| Compound | Space group | Functional | Remark | Highest-frequency Γ mode without LO–TO splitting [cm⁻¹] |
|---|---|---|---|---|
| scandium(III) iodide | R-3 | r2SCAN+rVV10 | without LO-TO splitting | 256 |
| Ag1 La1 Se1 Te1 | P21/c | r2SCAN+rVV10 | without LO-TO splitting | 175 |